Calculations on a 2D sheet of SnSSe (biaxially strained in plane by +1.6%) with DFT-PBEsol yield a softest optical mode frequency at q = 0 (negative if unstable) of 133.0 cm-1.

With MACE-MPA-0 (machine-learned potential), we obtain for Zn2CdTe3 (space group Cmc21) a softest optical mode frequency at q = 0 (negative if unstable) of 36.96 cm-1.

With DFT-PBEsol, we obtain for In₄ScAlN₆ (space group P3m1) (at a pressure of 5 GPa) a softest optical mode frequency at q = 0 (negative if unstable) of 46.75 cm-1.

With DFT-PBEsol, we obtain for chalcopyrite magnesium silicon nitride a softest optical mode frequency at q = 0 (negative if unstable) of 289.9 cm-1 and a mean electronic dielectric constant ε_∞ of 4.522.

Calculations on a 2D sheet of WMoS₄ (biaxially strained in plane by +1.5%) with Stillinger-Weber (force field) yield a softest optical mode frequency at q = 0 (negative if unstable) of 140.2 cm-1.

Calculations on Ga₂AlAs₂Sb (space group P3m1) with DFT-PBE yield a softest optical mode frequency at q = 0 (negative if unstable) of 45.42 cm-1.

Calculations on 4H-germanium (+3% (101̄0) biaxial strain) with GFN1-xTB (tight binding) yield a softest optical mode frequency at q = 0 (negative if unstable) of 42.29 cm-1.

With DFT-PBEsol, we obtain for a 2D sheet of gallium monoselenide (+0.8% uniaxial strain along the shortest lattice vector) a softest optical mode frequency at q = 0 (negative if unstable) of 53.33 cm-1.

Calculations on Ca₂ZnH₆ (space group I4/mmm) with DFT-PBEsol yield a softest optical mode frequency at q = 0 (negative if unstable) of -117.7 cm-1.

Calculations on gallium monophosphide (space group P6₃/mmc) with DFT (LDA) yield a softest optical mode frequency at q = 0 (negative if unstable) of -131.7 cm-1.

With DFT-PBE, we obtain for PbSrZr2O6 (space group Pmm2) a softest optical mode frequency at q = 0 (negative if unstable) of 49.95 cm-1.

With DFT (r2SCAN), we obtain for tantalum(III) nitride (space group P6₃/mmc) a softest optical mode frequency at q = 0 (negative if unstable) of 119.2 cm-1.